Calculations on a pair made of Li substituting for Zn and Li substituting for Zn in indium gallium zinc oxide (InGaZnO4) (P2/m) (ordered cations, spin moment of 1 μB in the -1 charge state and 0 μB in the -2 charge state) with HISS (remark: the pair isn't bound at some charges) yield a total mass-weighted distortion ΔQ (-1/-2) of 4.75 amu^½ Å and a ΔR_max between charge states -1 and -2 of 0.35 Å.

Calculations on *SiH(CH3)3 → *Si(CH3)3 + *H on Mo(110) predosed with bromine to 5.3 atoms nm⁻² (A = 1.12 nm²) with harmonic transition-state theory on rev-vdW-DF2 (remark: this method missed its lab check on clean surfaces' barriers; the layer rearranges into a higher form than its reference, and a lower one may exist; may be too fast, as any rise to the separated fragments isn't counted) yield a log10 of the forward rate coefficient in s⁻¹ at 200 °C of 10.3, a log10 of the forward rate coefficient in s⁻¹ at 300 °C of 10.5 and a log10 of the forward rate coefficient in s⁻¹ at 400 °C of 10.7.

Calculations on the dissociation of SiF2I2* into SiF2I* and I* on Si-terminated hexagonal MoSi2(10-11) with rev-vdW-DF2 (remark: not checked against measurements; the surface itself rearranges) yield an energy of reaction with all species adsorbed separately of -1.44 eV.

With r2SCAN+rVV10, we obtain for a shorted capacitor of polar (Pca21) Hf0.5Zr0.5O2 (001) between Ru(0001) electrodes (8 cation planes thick, ordered alloy, hcp Ru strained to fit the film, abrupt single-domain model, polarization counted from cubic fluorite, polarized from bottom to top, with one O moved from the film's outermost layer into the electrode at the top interface, one per 79 Å², neutral cell, planes counted from the interface that the polarization points away from) (remark: not checked against measurements; the electrode is strained by up to 5.9%) a cation–anion polar displacement along the film normal in cation plane 2 of 0.29 Å, a cation–anion polar displacement along the film normal in cation plane 3 of 0.30 Å, a cation–anion polar displacement along the film normal in cation plane 4 of 0.31 Å, a cation–anion polar displacement along the film normal in cation plane 5 of 0.31 Å, a cation–anion polar displacement along the film normal in cation plane 6 of 0.32 Å and a cation–anion polar displacement along the film normal in cation plane 7 of 0.33 Å.

Calculations on Ni substituting for Hf in 1T-hafnium(IV) sulfide (P-3m1) with r2SCAN+rVV10 with HSE06 band edges (remark: less sure for a partly filled d or f shell; a charge may not be stable; this method missed its lab check) yield an acceptor ionization energy (0/-) of 0.79 eV, a (0/-) CTL below the CBM of 1.07 eV, a (-/2-) CTL above the VBM of 0.94 eV and a (-/2-) CTL below the CBM of 0.92 eV.

With r2SCAN on r2SCAN+rVV10 geometries, we obtain for an O atom (in C10H10O3Sc; bonded to 2 O) of the adsorbed product of the step O-Sc(C5H5)2* + O3 → O-Sc(C5H5)(C5H5O3)* (earlier: ScCp3 binds at O-H and loses Cp as CpH) on OH-terminated α-cristobalite SiO2(101) bearing 4.9 single Si–OH groups per square nanometer (adsorbate coverage of 0.61 per nm²) (remark: the product may have lower forms) a ground-state QTAIM charge of O of -0.07 e.

With RPBE//rev-vdW-DF2, we obtain for the reaction Sc(N(CH3)2)2* → Sc(N(CH3)2)* + N(CH3)2* on Sc/Si-terminated ScSi(010) (axes c < a < b) (remark: the saddle has no imaginary mode on a rigid slab) a forward activation barrier from the adsorbed reactant of 1.13 eV.

With dielectric-dependent r2SCAN hybrid on r2SCAN geometries, we obtain for Cl_Te at the Zn core of the 30° Shockley partial dislocation in zinc telluride (ZnTe) (F-43m) (Burgers vector 1/6⟨112⟩, line along ⟨110⟩, glide plane (111), core structure: glide set, unreconstructed, one defect per 17.3 Å of line) (remark: the same calculation in r2SCAN missed its lab check in Si; includes the potential of a charged line, which depends on the cell) a binding energy to the dislocation (positive = attractive) for a mid-gap Fermi level, charge state -1 at the core and +1 in the bulk of 0.39 eV.

Calculations on the aqueous cleavage of the Ge-Ge bond of Ge(GeH3)(OH)2-GeH3 (a cluster model of germanium) by two HF (microsolvated by 3 additional H2O, c(preassociated etchant) = 1 mol/L, associative path) with ωB97M-V/C-PCM//B3LYP-D4 (remark: this method missed its lab check) yield a ΔGRC relative to isolated reactants (T = 25 °C) of 16.8 kJ/mol and a ΔG of the product complex vs. separated reactants (25 °C) of 5.2 kJ/mol.

Calculations on the reaction SbH3(g) → SbH2* + H* (dissociative adsorption) at two top atoms that face each other across a trough (bare Si and bare Si) on otherwise H-covered Si(110) (1.25 nm² cell) with r2SCAN+rVV10 (remark: not checked against measurements) yield a reaction energy relative to the separated reactants of -2.70 eV.

Calculations on an O atom (bonded to 1 In, 1 Ga and 1 Zn; 3.07 Å from the defect) at interstitial H (charge -1; as H on metal; nearest metals Zn at 1.6 Å, Zn at 1.8 Å, In at 2.6 Å, Ga at 3.1 Å and Ga at 3.4 Å) in amorphous phase of In-Ga-Zn-O with 2:3:1 cation stoichiometry with HSE06 on r2SCAN geometries (remark: such values missed their lab check; a learned potential made the glass; usually not the lowest form at this charge; includes a lasting rearrangement of the glass) yield a ¹⁷O NMR quadrupolar coupling parameter C_Q of 4.34 MHz.

Calculations on vacancy-mediated migration of Ni in vanadium(III) nitride (VN) (P-6m2) (substituting for N, as a complex with a vacant N site) with RPBE on r2SCAN geometries (remark: not checked against measurements) yield a solute–vacancy binding enthalpy at 0 K (positive when the pair is bound) of 0.75 eV.